DFT results

B2GP-PLYP-D3(BJ)//ωB97X-D3(BJ) run on gas-phase dissociative ionization e⁻ + ZnMe(GeH3) → ZnMe + GeH3⁺ + 2 e⁻ (remark: not checked against measurements) finished: thermochemical threshold energy at 0 K = 10.81 eV
LAK on r2SCAN geometries run on reduced-density amorphous InGaZnO4 (ρ = 5.24 g cm⁻³), O atom (bonded to 2 In, 1 Ga and 1 Zn; 3.75 Å from the defect) at an O vacancy (charge +2; the missing O was bonded to 2 Ga and 2 Zn; nearest metals Zn at 1.8 Å, Zn at 2.5 Å, Ga at 2.5 Å, Ga at 2.6 Å and Zn at 3.5 Å) (remark: such values missed their lab check; a learned potential made the glass; includes a lasting rearrangement of the glass) finished: quadrupole coupling C_Q of ¹⁷O = -0.72 MHz
r2SCAN+rVV10 run on SiO2(101) (α-cristobalite, single SiOH: 4.9 nm⁻²), Cl atom (in AlClH2N; bonded to Al) of the adsorbed product of the step O-AlCl2* + NH3 → O-AlCl(NH2)* + HCl (earlier: AlCl3 monomer binds at O-H and loses Cl as HCl), surface coverage 0.61 nm⁻² (remark: the product may have lower forms) finished: bond length Cl-Al = 2.14 Å, height above the adsorbate-free surface's top heavy atom = 2.1 Å
harmonic transition-state theory on r2SCAN+rVV10//rev-vdW-DF2 run on conversion of adsorbed CH3CH2OH and adsorbed oxygen into adsorbed CH3CH2O and adsorbed OH on Ru(0001) (remark: the same calculation in rev-vdW-DF2 missed its lab check on barriers) finished: log10 of the forward rate constant in s⁻¹ (200 °C, per site at unit coverages) = 8.3, log10 of the forward rate constant in s⁻¹ (300 °C, per site at unit coverages) = 8.9, log10 of the forward rate constant in s⁻¹ (400 °C, per site at unit coverages) = 9.4, log10 of the backward rate constant in s⁻¹ (300 °C, per site at unit coverages) = 8.7
PBEsol ΔSCF on r2SCAN+rVV10 geometries run on hydroxylated (001) surface of anatase TiO2 with 4.7 terminal OH groups per nm², C atom (in C11H24HfN3; bonded to 3 H and N; one of 6 alike) of reacted HfCp(NMe2)3 (turned into C11H24HfN3 (with H from the slab, on O)), surface coverage 0.78 nm⁻² (remark: not checked against measurements; the real surface's full reconstruction is left out; other products may be lower) finished: core-level C 1s binding-energy shift (relative to C bonded to 3 H and N in gaseous HfCp(NMe2)3) = -0.02 eV
r2SCAN+rVV10 run on Si(100)-(2×1) with H-Si-Si-H surface dimers (one H per dimer atom), acetylacetone (enol) adsorbed, surface cell area 1.18 nm² finished: change in the cell's dipole moment on adsorption (positive if its positive end points outward) = 0.57 e Å, zero-point correction to the adsorption energy = 0.03 eV, harmonic entropy of adsorption (250 °C, 1 bar) = -168 J/(mol K)
r2SCAN on r2SCAN+rVV10 geometries run on vacuum-separated HfO2 (100) slab containing 8 cation planes and constructed from the tetragonal structure (space group P42/nmc), indexing cell: 3.6 × 3.6 × 5.2 Å, surface substitution: O → 2 F, count on each face: 3 per 37 Å² cell (remark: not checked against measurements) finished: energy of the crystal that it was cut from relative to the bulk monoclinic (P21/c) phase = 147.5 meV per cation
HSE06 hybrid DFT run on 2H-MoSe2, Ga_Mo center (remark: not checked against measurements) finished: transition level above valence band (0/-1) = 0.53 eV, transition level below conduction band (0/-1) = 0.89 eV, transition level above valence band (-1/-2) = 0.98 eV, transition level below conduction band (-1/-2) = 0.44 eV
B3LYP-D4/C-PCM run on first transition state in the aqueous cleavage of the Si-Si bond of SiH2(SiH3)-SiH3 (a cluster model of silicon) by HF with acetic acid, 3 further explicit waters, etchant at 1 mol/L, its parts already together, associative path; at this point: Si-F forms and 3 H transfers finished: Si-Si distance (bond to the leaving group) = 2.455 Å, magnitude of the imaginary frequency = 452 cm-1, Si-F distance (forming bond) = 1.927 Å, angle between the forming bond and the bond to the leaving group = 177 degrees
r2SCAN+rVV10 run on freestanding Hf0.5Zr0.5O2 membrane with (100) faces and 5 cation layers, derived from the centrosymmetric Pbcn polymorph, indexing cell: 4.9 × 5.7 × 5.2 Å, cation order: alternating Hf/Zr planes, adsorbates: none (remark: this method missed its lab check) finished: change from the bulk in the spacing between cation layers 1 and 2 (counted from the surface, mean of both faces) = -0.9 %, change from the bulk in the spacing between cation layers 2 and 3 (counted from the surface, mean of both faces) = 0.2 %
HSE06-D3(BJ)//r2SCAN+rVV10 run on hydroxylated m-ZrO2(-111) with 4.5 bridging OH groups per nm², reaction O-H* + O-Hf(NMe2)3* → (O)2Hf(NMe2)2* + HNMe2 (later ligand exchange; following O-H* + Hf(NMe2)4 → O-Hf(NMe2)3* + HNMe2; the grafted Hf is bonded to two O of the surface), 1.33 nm² supercell (remark: r2SCAN+rVV10 missed its lab check on barriers; may be largely strain) finished: activation barrier = 1.27 eV, reverse barrier (from the adsorbed products) = 1.10 eV
PBEsol on r2SCAN geometries run on Mo on W's site in amorphous Ni55W45, mean over sites (remark: not checked against measurements; a learned potential made the glass; only 1 site gave a value; sites were chosen for an easy hop of the host's atom) finished: binding energy to a neighbouring W vacancy (positive if they attract) = 0.00 eV, barrier to hop into a neighbouring W vacancy = 0.90 eV